{"compound": "MoOI adsorbed on the Si-terminated (10-11) surface of hexagonal MoSi₂", "method": "optB88-vdW//rev-vdW-DF2", "remark": "the same calculation in rev-vdW-DF2 missed its lab check on binding energies", "ΔG_ads (harmonic approximation, 200 °C, 10 Pa) [eV]": -4.12, "ΔG_ads (harmonic approximation, 300 °C, 10 Pa) [eV]": -3.81, "ΔG_ads (harmonic approximation, 400 °C, 10 Pa) [eV]": -3.51}
{"compound": "Zn adatom on Ru(0001)", "method": "optB88-vdW//rev-vdW-DF2", "remark": "the same calculation in rev-vdW-DF2 missed its lab check on binding energies", "ΔG_ads (harmonic approximation, 200 °C, 10 Pa) [eV]": -0.63, "ΔG_ads (harmonic approximation, 300 °C, 10 Pa) [eV]": -0.43, "ΔG_ads (harmonic approximation, 400 °C, 10 Pa) [eV]": -0.23}
{"compound": "Mo(111) with adsorbed SiH₂Br₂", "method": "rev-vdW-DF2", "remark": "this method missed its lab check on binding energies; some starts fell apart, so it may be short-lived", "ΔG_ads (harmonic approximation, 200 °C, 10 Pa) [eV]": 0.32, "ΔG_ads (harmonic approximation, 300 °C, 10 Pa) [eV]": 0.56, "ΔG_ads (harmonic approximation, 400 °C, 10 Pa) [eV]": 0.81}
{"compound": "Rh(111) with adsorbed CH₃CCH", "method": "RPBE//rev-vdW-DF2", "remark": "the same calculation in rev-vdW-DF2 missed its lab check on binding energies", "ΔG_ads (harmonic approximation, 200 °C, 10 Pa) [eV]": -0.57, "ΔG_ads (harmonic approximation, 300 °C, 10 Pa) [eV]": -0.31, "ΔG_ads (harmonic approximation, 400 °C, 10 Pa) [eV]": -0.05}
{"compound": "CH4 adsorbed on Si-terminated C54-TiSi2(111)", "method": "optB88-vdW//rev-vdW-DF2", "remark": "the same calculation in rev-vdW-DF2 missed its lab check on binding energies", "ΔG_ads (harmonic approximation, 200 °C, 10 Pa) [eV]": 0.62, "ΔG_ads (harmonic approximation, 300 °C, 10 Pa) [eV]": 0.77, "ΔG_ads (harmonic approximation, 400 °C, 10 Pa) [eV]": 0.92}